Computed values

SnAlSrH [P3m1, #156] / HSE / calculated direct band gap 1.63 eV
Tl₃BH₄Br₂ [C222, #21] / r2SCAN+rVV10 / cell volume per atom 19.2 Å³ per atom
RuPa [Cmcm, #63] / r²SCAN / ΔEf -0.63 eV/atom
InMg₂LiS₄ [P2/m, #10] / DD-r2SCANH with spin-orbit coupling / calculated electronic band gap 1.74 eV
ScCa₂NaO₄ [Fmm2, #42] / at 0 K, r2SCAN / maximum clamped Pockels coefficient r^S 6.64 pm/V / clamped n³r along the optimal direction 44.1 pm/V / max. n³r^S/ε (ε parallel to the field) 3.23 pm/V
LiGdCoH6 [F-43m] / r²SCAN / site magnetic moment (max.) 6.91 Bohr magnetons / magnetic polarization J 0.00 T / magnitude of the spin polarisation P at the Fermi energy 0.0 % / ferromagnetic stabilization energy relative to the lowest competing magnetic order -12 meV per magnetic atom
GaCa₃N [Pm3̄m, #221] / r²SCAN / mean imaginary relative permittivity ε″ due to interband transitions in the 800–2500 nm range 8.7 / mean absorption cross section per unit volume of a small sphere in water at wavelengths from 700 to 1350 nm 19.7 μm² per μm³ / mean absorption cross section per unit volume of a small sphere in water at wavelengths from 400 to 700 nm 18.7 μm² per μm³
Mg₆SbPN₂ [I4/mmm, #139] / r²SCAN / cell volume per atom 15.4 Å³ per atom
BeKH₃ [Pm3̄m, #221] / r²SCAN / ΔEf -0.04 eV/atom
K2NiF5 [P21/c] / r2SCAN+U / cell volume per atom 15.4 Å³ per atom
Cd₂SeCl₂ [P3m1, #156] / G0W0@r2SCAN (with r2SCAN's spin-orbit coupling added) / calculated direct QP gap (G₀W₀+SOC) 1.52 eV / calculated energy difference between the lowest direct and fundamental quasiparticle gaps (G₀W₀ including spin–orbit coupling) 0.00 eV
NaCu4P2 [R-3m] / r2SCAN+rVV10 / plasma frequency anisotropy (ωp,max − ωp,min) 4.95 eV
SiN [P63/mmc] / r2SCAN+rVV10 / density ρ 3.02 g/cm^3 / E_coh 5.67 eV/atom [measured: SiN (phase not stated): density 3.17 g/cm³ (silicocyanogen, (Si2N2)x)]
Cs2AuSn2 [C2/c] / r2SCAN, for the best-conducting or the mean polarisation / ħω_p of the lowest plasmon (most conductive polarisation or polarisation average) 7.77 eV
La₆Ge₂I₇ [C2/m, #12] / r2SCAN+rVV10 / density ρ 5.44 g/cm^3 / decomposition energy ΔEd (compound minus competing phases) 8 meV per atom / E_coh 4.45 eV/atom / density of states at the Fermi level 0.34 per eV per atom
NaAs [P2₁2₁2₁, #19] / an independent-particle absorption spectrum (r2SCAN, shifted to HSE06's gap) / ε∞ (IPA) 8.61 / zero-frequency birefringence at the independent-particle level 0.371 / n(0) (IPA) 2.93 / variation of the optical absorption onset with polarisation 0.44 eV / calculated absorption onset offset E_onset − Eg 0.09 eV
sulfur diiodide [P4₂nm, #102] / r²SCAN / electronic dielectric constant 8.13 / lowest optical phonon frequency at Γ 28 cm⁻¹ / highest optical phonon frequency for q → 0 including the nonanalytic term 276 cm⁻¹ / mean polar phonon frequency 28 cm⁻¹
Cr₂Li₇O₆F₃ [P1̄, #2] / r2SCAN+U / density ρ 3.42 g/cm^3 / decomposition energy ΔEd (compound minus competing phases) 15 meV per atom
HgNbO3 [C2/m] / r2SCAN+D4 / cell volume per atom 17.3 Å³ per atom
NbS₂BrCl [P1̄, #2] / r2SCAN+rVV10 / density ρ 3.91 g/cm^3 / decomposition energy ΔEd (compound minus competing phases) 1 meV per atom / E_coh 4.29 eV/atom
Si₇PH₇ [P1, #1] / r2SCAN+rVV10 / conduction-band effective mass 0.39 m₀
barium hydroxychloride [P6₃mc, #186] / r2SCAN+rVV10 / maximum thickness-mode coupling k_t² for longitudinal bulk acoustic waves 1.3 % / maximum longitudinal piezoelectric strain coefficient 12.2 pC/N / maximum longitudinal piezoelectric constant e33 0.18 C/m² / maximum e31,f 0.33 C/m² / g33,max 196.1 mV m/N / max. harvester FoM e31,f²/ε 1.7 GPa
NdTiNbO6 [P21/c] / r²SCAN / static relative permittivity 80.4 [measured: NdTiNbO6 (Pnma): static permittivity 52 (ceramic, at 4.93 GHz)]
In₅TlS₈ [C2/m, #12] / r2SCAN+rVV10 / calculated electronic band gap 2.10 eV
Sn₄TeSe₇ [P3m1, #156] / r2SCAN+rVV10 / cell volume per atom 27.2 Å³ per atom
KNbN2 [I-42d] / r²SCAN / pressure dependence of the mean index of refraction d⟨n⟩/dP 0.72 10⁻³ per GPa / maximum stress-optic coefficient 43.27 per TPa / maximum M2 (longitudinal acoustic mode) 15.2 10⁻¹⁵ s³/kg
Sn₂CeLi₄ [R3̄m, #166], temperature: 300, doping: 20 / DFT-LDA / two-signed Seebeck coefficient S (T = 300 K) -237 uV/K
SnCaLiN [I4mm, #107] / r²SCAN / density ρ 4.28 g/cm^3 / decomposition energy ΔEd (compound minus competing phases) -4 meV per atom / E_coh 3.60 eV/atom / density of states at the Fermi level 0.22 per eV per atom
Te₂ICl [C2/m, #12] / HSE06+D3 / calculated electronic band gap 1.23 eV
Al₂Mg₃Si₆O₁₈ [Cccm, #66] / r2SCAN, of the electrons alone, at long wavelengths / index of refraction 1.528 / Δn 0.009
boron disulfide [Cm, #8] / r²SCAN / calculated Kane energy at the minimum direct band gap 0.01 eV
NaRbSiO₃ [P2₁, #4] / r²SCAN / cell volume per atom 14.6 Å³ per atom